First-principles data

At the HSE06 on r2SCAN geometries level, an O atom (neighbours Ga at 1.84 Å (which has 4 O), Zn at 1.95 Å (4 O), In at 2.12 Å (4 O); 3.2 Å from the defect) at an O vacancy (charge +1; the missing O was bonded to 1 In and 3 Zn; nearest metals Zn at 2.0 Å, In at 2.1 Å, Zn at 2.2 Å, Zn at 2.5 Å and Zn at 3.4 Å) in amorphous InGaZnO4 (remark: not checked against measurements; a learned potential made the glass; it may ionize in a larger cell; this form is never the stable one in HSE06) shows an isotropic hyperfine interaction constant of the ¹⁷O nucleus of -54.6 MHz, a principal ¹⁷O HFCC (smallest in magnitude) of -44.0 MHz, an oxygen-17 principal hyperfine parameter A of intermediate magnitude of -44.3 MHz and a ¹⁷O hyperfine principal value (largest in magnitude) of -75.5 MHz.